Simulation summary

CoSi2 in Cmce | PBEsol | average DOS within approximately ±0.4 eV of the Fermi level: 0.292 states/eV per atom